According to HSE06-D3(BJ) on r2SCAN+rVV10 geometries, an antiparallel bilayer of SnSe2 on HfSe2 midway between AbC AcB and AbC BaC stacking (sites lettered from the bottom, anions in capitals, strained to a common lattice) (remark: not checked against measurements) has an electrostatic potential difference (vacuum above minus vacuum below) of -7.3 mV.

At the rev-vdW-DF2 level, an adlayer of Cp on Si-terminated tetragonal WSi2(112) (slab cell with a surface area of 1.66 nm²) (remark: not checked against measurements) shows an average formation energy per adsorbate at a coverage of 4.2 nm⁻², relative to gas-phase CH4 and H2 of 5.24 eV and an average formation energy per adsorbate at a coverage of 4.8 nm⁻², relative to gas-phase CH4 and H2 of 5.39 eV.

According to optB88-vdW//rev-vdW-DF2, fluorine adatom layer on the aluminum-terminated Al3Ti(110) surface (slab cell with a surface area of 1.4 nm²) (remark: not checked against measurements; the surface itself rearranges) has an average formation energy per adsorbate at a coverage of 12.9 nm⁻², relative to gas-phase F2 of -4.55 eV and an average formation energy per adsorbate at a coverage of 17.1 nm⁻², relative to gas-phase F2 of -4.50 eV.

At the r2SCAN+rVV10 level, the etch step (*O)SiF3 + HF(g) → *OH + SiF4(g) (HF breaking the last Si-O back bond; once the site has reacted with 2 HF) on amorphous SiO2 with 1.4 free OH per nm² (at the Si that starts bonded to F at 1.56, F at 1.57, F at 1.58 and O at 1.59 Å, whose 1.59 Å bond breaks, 1.45 nm² cell) (remark: this method missed its lab check on barriers; one patch of a glass that a learned potential made; one site of one small amorphous model; the surface is metastable, as it has a lower form) shows an activation energy E_a with respect to the adsorbed reactant state of 1.13 eV, a TS energy relative to isolated reactants of 0.54 eV, an energy barrier for the back reaction from the adsorbed product complex of 0.85 eV and an effective barrier (largest energy rise from an earlier to a later state along the pathway, including desorption) of 1.13 eV.

At the r2SCAN+rVV10 level, a polar tetragonal (P4mm) BaTiO3(001) slab between the (001) faces of two short-circuited platinum electrodes (17 cation planes thick, ending in BaO, fcc Pt strained to fit the film, abrupt single-domain model) (remark: this method missed its lab check; includes any change in the interface's bonding) shows a change in electron barrier height on polarisation reversal (pointing away from the electrode minus towards it) of -0.45 eV, a change in electron Schottky barrier height on polarization reversal, scaled to a thick film (P away from minus toward the electrode) of -0.40 eV and an effective screening length of -0.051 Å.

At the HSE06 hybrid DFT level, a vacancy–hydrogen defect pair (V_Hf–H_i) in m-hafnium oxide (most stable geometry for each charge state) (remark: it may have changed its form; not checked against measurements) shows a thermodynamic transition level ε(-1/-3) relative to the valence band maximum, uniaxial stress along [100] giving -1% strain of 1.848 eV.

According to optB86b-vdW, an 8-layer stack of BN in Ab Bc Ca Ab Bc Ca Ab Bc stacking (sites lettered from the bottom, anions in capitals) (remark: not checked against measurements) has an avg. ESP at layer 2 atoms minus avg. ESP at layer 1 atoms (bottom-up numbering) of 163.3 mV, an avg. ESP at layer 3 atoms minus avg. ESP at layer 2 atoms (bottom-up numbering) of 147.6 mV, an avg. ESP at layer 4 atoms minus avg. ESP at layer 3 atoms (bottom-up numbering) of 146.7 mV, an avg. ESP at layer 5 atoms minus avg. ESP at layer 4 atoms (bottom-up numbering) of 146.6 mV, an avg. ESP at layer 6 atoms minus avg. ESP at layer 5 atoms (bottom-up numbering) of 146.4 mV and an avg. ESP at layer 7 atoms minus avg. ESP at layer 6 atoms (bottom-up numbering) of 145.0 mV.

At the HSE06 on r2SCAN+rVV10 geometries level, a free-standing (100)-cut slab of Pbca TiO2 (brookite) containing 6 layers of metal atoms (top and bottom surfaces each with 4 H2O added per 28 Å², Miller indices of the 9.2 × 5.4 × 5.1 Å cell) (remark: not checked against measurements; some molecules are loosely bound and turn easily; sensitive to the arrangement of H; the k-mesh can miss a band edge) shows an ionisation potential averaged over the two faces of 7.46 eV, a mean electron affinity of the two faces of 3.59 eV and a calculated VBM–CBM gap (counting any surface states) of 3.87 eV.

At the scalar-relativistic r2SCAN level, an isolated neutral Cr–Cs atom pair (spin treatment: unrestricted, state: lowest found) shows a net unpaired electron count at an internuclear distance of 0.8 Å of 1, a net unpaired electron count at an internuclear distance of 0.9 Å of 1, a net unpaired electron count at an internuclear distance of 1 Å of 1, a net unpaired electron count at an internuclear distance of 1.1 Å of 1, a net unpaired electron count at an internuclear distance of 1.2 Å of 3 and a net unpaired electron count at an internuclear distance of 1.3 Å of 3.

At the HSE06 on r2SCAN+rVV10 geometries level, PbTiO3 (defect pyrochlore) (stress σ = 0) (remark: not checked against measurements; functionals give different forms of the perovskite cell; the defect-pyrochlore cell's phonons weren't tested) shows a relative energy (perovskite = 0) of 325.4 meV per formula unit.

According to HSE06 hybrid DFT, a rhenium interstitial defect (Re_i) in c-silicon (charge -1, spin 1, about Td symmetry, nucleus: Si with 4 Si at 2.35 to 2.36 Å, 4.49 Å from the atom with the most spin, mean of 12 alike) (remark: sensitive to the k-mesh) has a Voronoi spin population of the atom of 0.011 electrons, a l = 0 projected spin population in the atom's PAW sphere of 0.003 electrons, a local p-channel spin population (PAW-sphere projection) of 0.001 electrons and a d contribution to the site's PAW-sphere spin magnetisation of 0.001 electrons.

According to optB88-vdW//rev-vdW-DF2, the reaction Ta(N(CH3)2)2N* + H* → Ta(N(CH3)2)N* + HN(CH3)2* on N-terminated ε-TaN(10-11) (remark: the same calculation in rev-vdW-DF2 missed its lab check; the saddle is only one stage's, and another may be higher; DFT didn't follow the whole path) has an E_TS − E_IS, with the reactants adsorbed separately as the initial state of 2.29 eV.

At the r2SCAN+rVV10 level, gadolinium- and scandium-doped Pca2_1 ZrO2 with the two dopants on 3.12% and 3.12% of the cation sites respectively and 1.56% of the O sites vacant for charge compensation (mechanically free, single SQS configuration Zr30GdScO63, uniform polarization flip, spacer layers turn polar and polar layers turn into spacers) shows a mean anion shift relative to the cation sublattice of 0.536 Å and an effective anion charge averaged over the switching path of -1.97 e.

According to rev-vdW-DF2//r2SCAN+rVV10, pyridine adsorbed on bare hexagonal La2O3(0001) (molecularly adsorbed at 0.83 per nm²) has an adsorption energy, defined as E(adsorbate/surface) − E(surface) − E(free adsorbate) of -0.69 eV.

At the ωB97M-V/SMD//B3LYP-D4 with 12 explicit outer waters level, the aqueous half-reaction [MoO2F(OH)(H2O)2] + H⁺ + e⁻ ⇌ [MoOF(OH)2(H2O)2] (remark: the method's mean absolute error on like measurements is 0.19 V) shows a standard potential E° vs. SHE of 0.39 V.

At the r2SCAN ΔSCF on r2SCAN+rVV10 geometries level, an amorphous InGaZnO4 surface with OH at an areal density of 6.9 nm⁻² (remark: its lab check passed, but had no case like this; one small patch, and a learned potential made the glass; the surface is metastable, as it has a lower form) shows an O 1s core-level binding energy of an interior atom about 5 Å below the surface (relative to vacuum, calibrated against one experimental peak) of 534.55 eV.